Simulation summary

When TiCoAs2 (P-3m1) is calculated with r²SCAN, the formation energy is -0.62 eV per atom.

We ran r²SCAN on BiCu2NaO4 (Fmm2) and found that its formation energy is -1.05 eV per atom.